According to rev-vdW-DF2//r2SCAN+rVV10, the etch step H2O2(g) → H2O (near the surface, with no covalent bond to it) + O (on a further Si and a further H), with the surface's Si-H parted (the first reaction of H2O2 near the Si-H end group's bond of (*Si)3SiH) on Si(111), with one H on each top Si atom (1.15 nm² cell) (remark: not checked against measurements) has an adsorption energy before reaction (negative if bound) of -0.17 eV and a reaction energy (from the separated reactants to the product) of -4.28 eV. At the r2SCAN+rVV10 level, the reaction Ge2H6(g) + Cl* → GeH3* + GeH3Cl(g) (exchange with a surface group; the two bonds swap partners) at a surface Ge atom next to Si on Cl-covered Si(001)-2×1 (2.36 nm² cell) (remark: not checked against measurements) shows an adsorption energy before reaction (negative if bound) of -0.23 eV, a reaction energy (from the separated reactants to the separated products) of -0.28 eV and a reaction energy (from the separated reactants to the adsorbed products, before desorption) of -0.21 eV. At the HSE06-D3(BJ)//r2SCAN+rVV10 with a ωB97M-V cluster correction level, the etch step (*O)2SiF2 + HBr(g) → (*O)SiBrF2 + *OH (HBr breaking the Si-O back bond; once the site has reacted with 1 HF) on α-cristobalite SiO2(101) with 4.9 single silanols per nm² (1.63 nm² cell) (remark: not checked against measurements) shows an adsorption energy before reaction (negative if bound) of -0.44 eV and a reaction energy (from the separated reactants to the product) of 0.27 eV.